Computed values

We ran PBEsol on YAlO3 (Pnma) (at 6 GPa) and found that its computed direct band gap is 5.730 eV.